DFT results

| formula | case | theory | remark | shortest bond from adsorbate C to surface Ti [Å] |
|---|---|---|---|---|
| CO adsorbed on the clean TiN(100) surface | coverage 0.86 per nm², intact | rev-vdW-DF2 | the program warned about an electronic state | 2.14 |